Calculated properties

With HISS, we obtain for interstitial H in amorphous InGaZnO4 (cooled at 270 K/ps) (168-atom sample no. 2, Fermi level at the conduction band minimum, against ½H2) (remark: a learned potential made the glass; not checked against measurements) a formation energy at the most stable site (charge +1) of -0.61 eV and a formation energy at the most stable site (charge -1, counting only the hydride at -1) of 0.26 eV.